Calculated properties

| compound | space group | case | method | remark | change in the rigid work of separation per Au atom (from the pure crystal's) [eV] | peak traction (in rigid separation, estimated at r2SCAN's peak opening) [GPa] | relative change in the peak traction (from the pure crystal's, estimated at r2SCAN's peak opening) [%] |
|---|---|---|---|---|---|---|---|
| Al | Fm-3m | cleavage through a sheet of Au on Al sites in the (111) plane, 3.63 Au per nm² or 1 per 4 primitive cells of the plane, neutral cell, cut between atomic planes 2.30 Å apart | r2SCAN+rVV10 on r2SCAN geometries | not checked against measurements | -0.21 | 13.2 | -5.7 |